Calculated properties

| Formula | Case | Theory | Theoretical max. energy gap near E$_{F}$ [eV] | Theoretical electronic gap between occupied and empty levels [eV] | net spin magnetic moment per cell [Bohr magnetons] | max. atomic spin moment m$_{s}$ [Bohr magnetons] |
|---|---|---|---|---|---|---|
| alpha-La$_{2}$W$_{2}$O$_{9}$ | $\mathrm{Cd_{W}}$ (6-fold site), 1 in 4 | HISS | 3.139 | 3.139 | 4 | 0.894 |